formula, symmetry, system, theory, remark, surface energy σ [J/m²]
Hf4BN2, "Cmcm, no. 63", (023) surface, PBEsol, -, 2.25
Nb5Ge3B, "P63/mcm, no. 193", (10-10) surface, r2SCAN, -, 1.99
B2 HfRu, "Pm-3m, no. 221", (211) surface, r²SCAN+rVV10, -, 3.06
cesium copper sulfide CsCuS4, "P212121, no. 19", (111) surface, r²SCAN+rVV10, may be polar, 0.41
tungsten manganese boride WMnB2, "Amm2, no. 38", (111) surface, r2SCAN, -, 2.71
calcium tin selenide Ca3SnSe4, "Pmmm, no. 47", (001) surface, r²SCAN+rVV10, -, 0.58
neodymium bismuth oxide Nd3BiO6, "R-3, no. 148", (11-23) surface, r2SCAN, -, 0.90
lanthanum yttrium scandium oxide La17YSc6O36, "P1, no. 1", (10-2) surface, r2SCAN, -, 1.14
Pd-Pt compound PdPt8, "I4/mmm, no. 139", (100) surface, r2SCAN, -, 1.90
Ti-Nb-Al compound Ti2NbAl, "Cmcm, no. 63", (221) surface, r2SCAN, -, 2.13
MgGa2SiN4, "Pmn21, no. 31", (110) surface, r2SCAN, -, 1.80
gold indium silicide Au5InSi, "P4/mmm, no. 123", (112) surface, r2SCAN, -, 0.67
CsCl-type RuAl, -, (100) surface, r2SCAN, -, 2.80
La7CrTi8Sb8O48, "P312, no. 149", (0001) surface, r2SCAN, -, 1.18
manganese nickel arsenide MnNiAs, "P-62m, no. 189", (20-21) surface, r2SCAN, -, 1.10
titanium aluminum nitride Ti4AlN2, "Cmcm, no. 63", (023) surface, r2SCAN, -, 2.06